DFT results

With HSE06 hybrid DFT, we obtain for a (110)-oriented Mn2Au3Al surface in P4mm, no. 99 (7.1 Å film) an average DOS within approximately ±0.2 eV of the Fermi level of 0.297 states/eV per atom and a maximum site-projected spin moment of 4.513 μ_B.

With GGA-PBEsol, we obtain for a (10-10)-oriented Mg3RhCu2 surface in P-3m1, no. 164 (11.4 Å film) (remark: doubtful) an average DOS within approximately ±0.2 eV of the Fermi level of 0.386 states/eV per atom.

Calculations on TlFeSe2 in C2/m, no. 12 with DFT-LDA (remark: not the ground state; doubtful) yield an average DOS within approximately ±0.2 eV of the Fermi level of 0.602 states/eV per atom.

Calculations on a (001)-oriented Ni6AuZn5 surface in P2/m, no. 10 (6.2 Å film) with GGA-PBEsol yield an average DOS within approximately ±0.2 eV of the Fermi level of 0.839 states/eV per atom.

With GGA-PBEsol, we obtain for Fe2CoNi2 in R-3m, no. 166 an average DOS within approximately ±0.2 eV of the Fermi level of 1.289 states/eV per atom, a near-E_F spin polarization of -41.07 % and a maximum site-projected spin moment of 2.349 μ_B.

Calculations on a (100)-oriented La3Cu surface in Pnma, no. 62 (3.5 Å film) with r2SCAN+SOC yield an average DOS within approximately ±0.2 eV of the Fermi level of 1.873 states/eV per atom.

Calculations on a (0001)-oriented Ti2Pd2Sn surface in R-3m, no. 166 (14.2 Å film) with vdW-DF yield an average DOS within approximately ±0.2 eV of the Fermi level of 0.830 states/eV per atom, a near-E_F spin polarization of 34.31 % and a maximum site-projected spin moment of 0.707 μ_B.

Calculations on a (101)-oriented HfTaC2 surface in P4/nmm, no. 129 (9.0 Å film) with optB88-vdW yield an average DOS within approximately ±0.2 eV of the Fermi level of 0.228 states/eV per atom.

With GGA-PBEsol, we obtain for a (11-20) film of Fe3CoNi (about 7 Å thick, with Mn for the outermost Fe) an average DOS within approximately ±0.2 eV of the Fermi level of 0.994 states/eV per atom, a near-E_F spin polarization of -50.52 % and a maximum site-projected spin moment of 3.728 μ_B.

Calculations on a (100)-oriented BaZrIr surface in P4/nmm, no. 129 (14.0 Å film) with r2SCAN meta-GGA yield an average DOS within approximately ±0.2 eV of the Fermi level of 1.027 states/eV per atom.

Calculations on the (101) surface of TiHg in P4/mmm (14.4 Å film) with r2SCAN meta-GGA yield an average DOS within approximately ±0.2 eV of the Fermi level of 0.690 states/eV per atom, a near-E_F spin polarization of 22.24 % and a maximum site-projected spin moment of 1.269 μ_B.

Calculations on a (110)-oriented Rh3Ni surface in Pmmm, no. 47 (10.8 Å film) with HSEsol yield an average DOS within approximately ±0.2 eV of the Fermi level of 1.046 states/eV per atom.

Calculations on a sheet of GeSbTe3 in P21/m (2 layers) with HSE06 hybrid DFT (remark: doubtful) yield an average DOS within approximately ±0.2 eV of the Fermi level of 0.445 states/eV per atom.

Calculations on the (110) surface of Ag2CuAl4 in Imm2 (11.3 Å film) with HSE06 hybrid DFT yield an average DOS within approximately ±0.2 eV of the Fermi level of 0.262 states/eV per atom.

Calculations on a (101)-oriented La2Sb surface in P4/nmm, no. 129 (8.2 Å film) with HSE06 hybrid DFT yield an average DOS within approximately ±0.2 eV of the Fermi level of 0.860 states/eV per atom.

Calculations on Sc4PtNi2Au in R-3m, no. 166 with r2SCAN+rVV10 yield an average DOS within approximately ±0.2 eV of the Fermi level of 0.613 states/eV per atom.

With r2SCAN+rVV10, we obtain for a (001)-oriented Hf2CrN3 surface in I4/mmm, no. 139 (6.6 Å film) an average DOS within approximately ±0.2 eV of the Fermi level of 0.264 states/eV per atom, a near-E_F spin polarization of 8.14 % and a maximum site-projected spin moment of 3.127 μ_B.

With r2SCAN meta-GGA, we obtain for a (100)-oriented Mn2CrCGe surface in I4/mcm, no. 140 (7.8 Å film) an average DOS within approximately ±0.2 eV of the Fermi level of 0.453 states/eV per atom, a near-E_F spin polarization of -33.40 % and a maximum site-projected spin moment of 3.309 μ_B.

With HSE06 hybrid DFT, we obtain for the (001) surface of Ag2ZnF5 in Cmcm (5.3 Å film) an average DOS within approximately ±0.2 eV of the Fermi level of 0.410 states/eV per atom.

Calculations on ZrMo4 in I4/m, no. 87 with r2SCAN+rVV10 yield an average DOS within approximately ±0.2 eV of the Fermi level of 0.538 states/eV per atom.

Calculations on the (100) surface of Ag2In3 in P4/mbm (7.5 Å film) with r2SCAN meta-GGA (remark: doubtful) yield an average DOS within approximately ±0.2 eV of the Fermi level of 0.386 states/eV per atom.

Calculations on a (0001)-oriented RhZn2Ga surface in P6_3/mmc, no. 194 (7.9 Å film) with GGA-PBEsol (remark: doubtful) yield an average DOS within approximately ±0.2 eV of the Fermi level of 0.435 states/eV per atom.

Calculations on a (110)-oriented V8Mo4Cr surface in C2/m, no. 12 (7.6 Å film) with HSE03 yield an average DOS within approximately ±0.2 eV of the Fermi level of 0.855 states/eV per atom.

Calculations on a (11-20)-oriented HfAuAl surface in P6_3/mmc, no. 194 (4.4 Å film) with DFT-LDA yield an average DOS within approximately ±0.2 eV of the Fermi level of 0.850 states/eV per atom.